First-principles data

r²SCAN run on NbAl3 (space group I4/mmm, tetragonal), helium interstitial (He_i), lowest-energy site, He coordinated by 5 Al finished: minimum He-Al distance = 1.75 Å, d(He–nearest ideal Al site) = 1.29 Å